Computed values

formula & symmetry & system & theory & largest shift of a host atom [Å] \\
\hline
indium gallium aluminum antimonide (In$_{2}$GaAlSb$_{4}$) & Pm & neutral Sb interstitial (Sb$_{i}$), 32 atoms/cell & PBE & 1.800 \\
ordered W$_{0.5}$Mo$_{0.5}$Se$_{2}$ & P$\bar{6}$m2 & neutral H at an interstitial site (H$_{i}$), 24 atoms/cell & PBE+D3(BJ) & 0.055 \\
CuHfTiSb3 & Pmm2 & neutral Cu interstitial, 24-atom cell & PBEsol & 0.261 \\
tungsten boride (W$_{2}$B) & I4/mcm & neutral N at an interstitial site (N$_{i}$), 24 atoms/cell & r²SCAN & 0.293 \\